{"formula": "InCu2PSe4", "sg": "I-42m, #121", "xc": "DFT (PBEsol)", "min. optical phonon freq. at Γ (imag. as negative) [cm^-1]": 35.44}
{"formula": "InAl4P5", "sg": "R3m, #160", "case": "(0001) plane strained biaxially by +1%", "xc": "r2SCAN meta-GGA", "min. optical phonon freq. at Γ (imag. as negative) [cm^-1]": 56.25, "isotropic average of the lattice thermal conductivity tensor at room temperature [W m-1 K-1]": 38.60, "lattice contribution to the thermal conductivity normal to the c axis at room temperature [W m-1 K-1]": 50.65, "orientation-averaged phonon thermal conductivity at room temperature for isotopically pure material [W m-1 K-1]": 38.66}
{"formula": "Sr2AgGa", "sg": "Amm2, #38", "xc": "DFT (PBEsol)", "min. optical phonon freq. at Γ (imag. as negative) [cm^-1]": 84.31, "electron-phonon coupling parameter": 0.424, "electronic MFP λ_e (T = 300 K) [nm]": 5.403}
{"formula": "NaLi2O9", "sg": "Imm2, #44", "xc": "r2SCAN meta-GGA", "min. optical phonon freq. at Γ (imag. as negative) [cm^-1]": 115.3}
{"formula": "LaAuO3", "sg": "R-3c, #167", "xc": "HSE06 hybrid DFT", "min. optical phonon freq. at Γ (imag. as negative) [cm^-1]": -483.7}
{"formula": "BiS2", "sg": "C2/c, #15", "xc": "r2SCAN meta-GGA", "min. optical phonon freq. at Γ (imag. as negative) [cm^-1]": -74.18}
{"formula": "AlRh2Si", "sg": "P4/mmm, #123", "xc": "DFT (PBEsol)", "min. optical phonon freq. at Γ (imag. as negative) [cm^-1]": 78.34}
{"formula": "KNaPb2Br6", "sg": "R3", "case": "+2.4% uniaxial strain along [1-100]", "xc": "DFT (PBEsol)", "min. optical phonon freq. at Γ (imag. as negative) [cm^-1]": 37.58, "average ε_∞": 4.239, "n_avg (long-wavelength limit, mean over directions)": 2.059}
{"formula": "BaBi2O4", "sg": "C2/m, #12", "case": "under 6 GPa", "xc": "r2SCAN+D3(BJ)", "min. optical phonon freq. at Γ (imag. as negative) [cm^-1]": 44.05}
{"formula": "Co2Ni4AlGe5", "sg": "I4/mmm", "xc": "r2SCAN meta-GGA", "min. optical phonon freq. at Γ (imag. as negative) [cm^-1]": 57.96}
{"formula": "NaCuHgSnSe4", "sg": "I-4, #82", "case": "(110) plane strained biaxially by -1.2%", "xc": "r2SCAN meta-GGA", "min. optical phonon freq. at Γ (imag. as negative) [cm^-1]": 29.85}
{"formula": "TaNiCuSi2", "sg": "I-4m2, #119", "xc": "SevenNet-0 (machine-learned potential)", "min. optical phonon freq. at Γ (imag. as negative) [cm^-1]": 40.09}
{"formula": "LuBi2O4Cl", "sg": "P4/mmm", "case": "on the lattice of SmBi2O4Cl", "xc": "PET-OMat-S (machine-learned potential)", "min. optical phonon freq. at Γ (imag. as negative) [cm^-1]": 46.92}
{"formula": "InAl4AsSb4", "sg": "R3m", "case": "on the lattice of GaAl4AsSb4", "xc": "DFT (PBEsol)", "min. optical phonon freq. at Γ (imag. as negative) [cm^-1]": 31.74}
{"formula": "CNH6F", "sg": "R3m, #160", "case": "(0001) plane strained biaxially by +0.5%", "xc": "r2SCAN+D3(BJ)", "min. optical phonon freq. at Γ (imag. as negative) [cm^-1]": 119.9}
{"formula": "Rb3AgI2", "sg": "Immm, #71", "xc": "HSE03", "min. optical phonon freq. at Γ (imag. as negative) [cm^-1]": 33.02}
{"formula": "wurtzite MgSe", "sg": "P63mc", "case": "+1% biaxial strain in the (0001) plane", "xc": "PBEsol+D3(BJ)", "min. optical phonon freq. at Γ (imag. as negative) [cm^-1]": 53.14, "average ε_∞": 4.736, "n_avg (long-wavelength limit, mean over directions)": 2.176, "optical birefringence (extraordinary minus ordinary)": 0.038, "measured": "unstrained MgSe (phase not stated): refractive index = 2.44 (at 589 nm); unstrained MgSe (rock-salt, Fm-3m): electronic permittivity = 5.95"}
{"formula": "chalcopyrite ZnGeP2", "case": "(110) plane strained biaxially by +0.5%", "xc": "SevenNet-0 (machine-learned potential)", "min. optical phonon freq. at Γ (imag. as negative) [cm^-1]": 89.05}
{"formula": "MoGeO2", "sg": "C2/m, #12", "xc": "DFT (PBEsol)", "remark": "doubtful: it relaxed to a cell whose proportions differ from the given one's by over 8%", "min. optical phonon freq. at Γ (imag. as negative) [cm^-1]": 75.72}
{"formula": "Li2NaNbSe4", "sg": "I-42m", "xc": "r2SCAN meta-GGA", "remark": "doubtful: it relaxed to a cell whose proportions differ from the given one's by over 8%", "min. optical phonon freq. at Γ (imag. as negative) [cm^-1]": 37.58}
{"formula": "Ca2Hf3O8", "sg": "C2/m, #12", "xc": "MACE-MPA-0 (machine-learned potential)", "min. optical phonon freq. at Γ (imag. as negative) [cm^-1]": 90.31}
{"formula": "NiGe", "sg": "P4/nmm, #129", "case": "(110) plane strained biaxially by -1.5%", "xc": "rVV10", "min. optical phonon freq. at Γ (imag. as negative) [cm^-1]": 104.7}
{"formula": "Ta5Pd2", "sg": "I4/mmm, #139", "case": "(001) plane strained biaxially by +2.4%, remaining dimensions unchanged", "xc": "DFT (PBEsol)", "min. optical phonon freq. at Γ (imag. as negative) [cm^-1]": 62.18}
{"formula": "SrTa2O6", "sg": "P4/mmm", "xc": "SOGGA", "min. optical phonon freq. at Γ (imag. as negative) [cm^-1]": 68.04}
{"formula": "Li2Ga2S3Se", "sg": "C2, #5", "case": "shear strain of +2.25% between the [001] and [010] directions", "xc": "DFT (PBEsol)", "min. optical phonon freq. at Γ (imag. as negative) [cm^-1]": 90.43, "average ε_∞": 5.296, "n_avg (long-wavelength limit, mean over directions)": 2.301}
{"formula": "CdAs2", "sg": "I4122", "xc": "r2SCAN meta-GGA", "min. optical phonon freq. at Γ (imag. as negative) [cm^-1]": 51.36}
{"formula": "YAlO2S", "sg": "P4mm, #99", "case": "fixed BiAlO2S cell", "xc": "BLYP", "min. optical phonon freq. at Γ (imag. as negative) [cm^-1]": 158.0}
{"formula": "Ge3Se4O2", "sg": "P1, #1", "case": "(010) plane strained biaxially by -1.2%", "xc": "DFT (PBEsol)", "min. optical phonon freq. at Γ (imag. as negative) [cm^-1]": 39.87, "average ε_∞": 8.184, "n_avg (long-wavelength limit, mean over directions)": 2.861}
{"formula": "K2LiYI6", "sg": "R3, #146", "xc": "PET-MAD-S 1.6 (machine-learned potential)", "min. optical phonon freq. at Γ (imag. as negative) [cm^-1]": 22.57}
{"formula": "Ti2Sn", "sg": "I4/mmm, #139", "xc": "PET-OMat-S (machine-learned potential)", "min. optical phonon freq. at Γ (imag. as negative) [cm^-1]": 180.9}
{"formula": "Mg2CuGaSe4", "sg": "I-42m, #121", "xc": "PET-OMAD-S (machine-learned potential)", "min. optical phonon freq. at Γ (imag. as negative) [cm^-1]": 65.19, "isotropic average of the lattice thermal conductivity tensor at room temperature [W m-1 K-1]": 5.390, "lattice contribution to the thermal conductivity normal to the c axis at room temperature [W m-1 K-1]": 5.724, "lattice thermal conductivity in the c direction at room temperature [W m-1 K-1]": 4.722, "orientation-averaged phonon thermal conductivity at room temperature for isotopically pure material [W m-1 K-1]": 5.497}
{"formula": "OsSb4", "sg": "C2221", "xc": "DFT (PBEsol)", "min. optical phonon freq. at Γ (imag. as negative) [cm^-1]": 61.99}